Task: estimate the r²SCAN result for a LiIrB(010) slab (Fddd) (2 Li termination above B and, on the other side, B termination above 2 Ir).
Answer: surface energy averaged over both terminations 2.12 J m-2 and azimuthally averaged mean surface stress (tensile > 0) 1.8 N/m

Task: estimate the r²SCAN with HSE06 band edges result for the point defect V_Ca in CaY2S4 (Pnma) (remark: further charges may be stable).
Answer: unpaired electron count at charge +2 0.00, unpaired electron count at charge -1 1 and unpaired electron count at charge -2 0.00

Q: What does r²SCAN give for the (10-10) surface of PdTe (R3m) (ending in Pd over 2 Te (out of 3 Te) and 2 Pd)?
A: The vacuum work function is 4.95 eV.

Q: What does HSE give for a Ba2MnS3(101) slab (Pnma) (Mn termination above 2 S, from the bulk band edges)?
A: The ionisation energy is 5.36 eV.

Task: estimate the r²SCAN result for a randomly substituted solid solution of Y0.75La2.25Ru (Pnma).
Answer: heat of formation -0.25 eV per atom

Q: What does r²SCAN with HSE06 band edges give for the point defect Si_Be in BeZnSi2As4 (I-4) (remark: further charges may be stable)?
A: The E_ZPL (hole capture, initial charge +1) is 1.12 eV, the lattice relaxation energy for hole capture by the +1 charge state is 0.25 eV, the avg. phonon energy (h⁺ capture at q = +1) is 34 meV, the lower limit on the Huang–Rhys factor for hole capture by a center of charge +1 is 7.4, the classical nonradiative hole-trapping barrier (defect charge +1 before capture) is 0.73 eV and the luminescence band maximum for radiative capture of a hole by the defect with charge +1 is 0.86 eV.

Q: What does r²SCAN+rVV10 give for CdZnSe2 (Cm)?
A: The shortest Zn–Se bond length is 2.44 Å and the shortest Cd–Se bond length is 2.62 Å.

Q: What does r²SCAN with HSE06 band edges give for interstitial O in ZnSc2O4 (Fd-3m) (in the growth that favours it most) (remark: further charges may be stable)?
A: The formation energy with the Fermi level at midgap is 2.95 eV.

Q: What does r²SCAN with HSE06 band edges give for the point defect Te_Sb in CuPdSbS3 (P212121)?
A: The (+1/0) level relative to the valence band maximum is 0.89 eV, the (+1/0) level's depth below the conduction band minimum is 0.45 eV, the (0/-1) level relative to the valence band maximum is 0.98 eV and the (0/-1) level's depth below the conduction band minimum is 0.37 eV.

Q: What does r²SCAN with HSE06 band edges give for the point defect F_O in GaAl3O6 (P-1) (site 2i at 0.12 0.83 0.67, in the growth that favours it most) (remark: further charges may be stable)?
A: The formation energy in the +1 charge state with the Fermi level at the valence band maximum is -2.56 eV and the formation energy in the -1 charge state with the Fermi level at the valence band maximum is 7.93 eV.

Task: estimate the r²SCAN result for the Co_U–U_Co double antisite in CoUS3 (Pnma) (charge: 0).
Answer: formation energy of a close antisite pair 2.56 eV

Task: estimate the r²SCAN+U result for NiIr2F9 (P321).
Answer: net magnetization 0.08 μ_B/atom

Q: What does r²SCAN give for a Zr3NbC4(01-18) slab (R-3m) (Zr3NbC4 termination above Zr3NbC4)?
A: The surface formation energy is 1.58 J m-2.

Task: estimate the r²SCAN with HSE06 band edges result for the point defect V_Na in sodium arsenide (P63/mmc) (site 4f at 1/3 2/3 0.58) (remark: further charges may be stable).
Answer: unpaired electron count at charge 0 1 and unpaired electron count at charge -1 0.00

Q: What does r²SCAN give for a BiAl(BO3)2(10-1) slab (C2) (O termination above O, from the bulk band edges)?
A: The EA is 3.91 eV.

Task: estimate the HSE result for a Ba3Sn2(001) slab (P43212) (Ba termination above Sn, from the bulk band edges).
Answer: EA 1.49 eV

Q: What does HSE give for an Ag2SiTe3(11-1) slab (Cc) (Ag termination above Ag and Te, from the bulk band edges)?
A: The ionisation energy is 5.44 eV.

Q: What does r²SCAN with HSE06 band edges give for Ga on Nb's site in Ba2GaNbO6 (Fm-3m) (remark: further charges may be stable)?
A: The zero-phonon line for electron capture in charge state -1 is 3.66 eV, the dFC (electron capture, initial charge state -1) is 0.83 eV, the avg. phonon energy (e⁻ capture at q = -1) is 50 meV, the HR factor S, lower limit (e⁻ capture, charge state -1) is 16.5, the classical electron capture barrier for charge state -1 is 2.42 eV and the emission peak energy for radiative electron capture in charge state -1 is 2.83 eV.

Task: estimate the r²SCAN result for the W–vacancy pair moving on the Pt sublattice in platinum.
Answer: migration barrier in all three dimensions 2.87 eV, energy at the top of the highest solute-atom jump 2.87 eV, Ea for diffusion 3.34 eV, formation energy ΔEf per vacancy 0.58 eV and solute-vacancy binding energy (positive = attractive) 0.10 eV

Q: What does r²SCAN give for a D019 MoCo3(10-10) slab (2 Co termination above MoCo)?
A: The vacuum work function is 4.69 eV.

Task: estimate the HSE result for a randomly substituted solid solution of B0.946Al0.054N (P63/mmc) (remark: The cell didn't keep the structure that is given, since its atoms moved up to 1.0 Å from their sites, so its values are those of a distorted form).
Answer: theoretical band-gap energy 5.15 eV

Q: What does HSE give for a random alloy of Sr0.5Ca0.5V3O7 (Pnma)?
A: The theoretical band-gap energy is 3.78 eV.

Task: estimate the r²SCAN result for a LaPdAs2(010) slab (Cmcm) (As termination above La).
Answer: outward relaxation of surface As atoms relative to the slab center -0.15 Å

Task: estimate the r²SCAN result for a tristrontium tungstate(010) slab (P21/c) (O termination above O and SrO).
Answer: outward relaxation of surface O atoms relative to the slab center -0.46 Å